Simulation summary

In the lab, MnTe2 (pyrite, Pa-3) shows an ordered moment of 5 μB (for Mn). When manganese ditelluride (MnTe2) (space group C2/m, #12) is calculated with BEEF-vdW, the N(E) within ~0.4 eV of EF is 0.634 states/eV per atom, the spin polarization around the Fermi energy is 1.35 % and the largest local magnetic moment (spin contribution) is 3.197 Bohr magnetons. We ran MACE-MPA-0 (machine-learned potential) on SrIn6Zn4 (space group P-6m2, #187) (remark: without LO-TO splitting) and found that its highest optical phonon frequency at Γ is 133 cm-1. When MnFeB8 (space group P2/m, #10) is calculated with WC, the N(E) within ~0.2 eV of EF is 0.199 states/eV per atom, the spin polarization around the Fermi energy is -11.11 % and the largest local magnetic moment (spin contribution) is 0.518 Bohr magnetons. We ran HSE03 on Pb3SnS4 (space group C2/c) (-0.5% uniaxial strain along [001]) and found that its computed minimum vertical band gap is 0.344 eV. When Mo2WSi3C6 (space group P3m1, #156) is calculated with vdW-DF3-opt1, the average volume per atom is 11.5 A^3/atom. When K2NaP (space group P6_3/mmc, #194) is calculated with DFT (r2SCAN), the compression modulus is 20 GPa. When C10H6B2F4N4 (space group C2/m, #12) (at 6 gigapascals) is calculated with MACE-MPA-0+D3(BJ) (machine-learned potential) (remark: without LO-TO splitting), the highest optical phonon frequency at Γ is 3483 cm-1. When WTa5Ag2 (space group P-4m2, #115) is calculated with EAM (force field) (remark: without LO-TO splitting), the highest optical phonon frequency at Γ is 214 cm-1. We ran MS1 on PbScAuSe3 (space group P2_1/m, #11) (remark: doubtful: it includes the strain energy of another functional's geometry) and found that its E_f is -0.86 eV per atom. When UFe4Si4 (space group I4/m, #87) (under biaxial strain of +3.6% in the (001) plane) is calculated with hybrid DFT (HSE06) (remark: not the ground state), the computed band gap is 0.00 eV. When MgHfPtZn (space group P4_2/mmc, #131) ((001) biaxial strain, ε∥ = +3.6%, ε⊥ = 0) is calculated with DFT-PBEsol, the N(E) within ~0.2 eV of EF is 0.481 states/eV per atom, the E(ε) − E(0) is 35.06 meV per atom and the avg. in-plane stress (+ = tension) is 8.476 GPa. We ran DFT (LDA) on CrFe5Al2 (space group I4/mmm) and found that its total magnetic moment per atom is 0.45 μB/atom. When cadmium aluminate (CdAl2O4) (space group P-42m, #111) (constrained to the CdGa2O4 lattice) is calculated with MACE-MPA-0 (machine-learned potential), the second-order elastic constant C44 is 44.31 GPa, the Poisson's ratio νH in the Hill approximation is 0.252, the isotropic aggregate VP is 6.133 km/s, the vt (polycrystal) is 3.529 km/s and the Debye characteristic temperature from elastic data is 476.4 K. We ran MACE-MPA-0 (machine-learned potential) on Sc4TaCd5 (space group P4/mmm, #123) (remark: without LO-TO splitting) and found that its highest optical phonon frequency at Γ is 175 cm-1. When TaNiPt (space group C2/m, #12) is calculated with hybrid DFT (HSE06), the computed band gap is 0.00 eV. When Sr3Ta2ZrO9 (space group P-3m1, #164) is calculated with DFT (r2SCAN), the compression modulus is 187 GPa.